Simulation summary

With a collision-limit estimate on ωB97M(2)//PBE0-D3(BJ), we obtain for the gas-phase reaction Sb(SiMe3)3 → Sb(SiMe3)2 + SiMe3 (remark: not checked against measurements) a log10(k∞,max/s⁻¹) at 200 °C of -10.0, a log10(k∞,max/s⁻¹) at 300 °C of -4.7 and a log10(k∞,max/s⁻¹) at 400 °C of -0.9.